DFT results

Within r2SCAN meta-GGA, the (100) surface of Mg3Co2Ga7 [C2/c] (no spin) is found to have a work function of 4.03 eV.
Cs5BaPd9Se12 [Fmm2] was studied in r2SCAN meta-GGA, where its net magnetization equals 0.00 μ_B/atom.
LiSn4S8 [F-43m] was studied in r2SCAN meta-GGA, where its G equals 22 GPa and its Young's modulus equals 58 GPa.
Within r2SCAN meta-GGA, the (211) facet of AgCd8 [I4/mmm] is found to have a work function of 4.10 eV.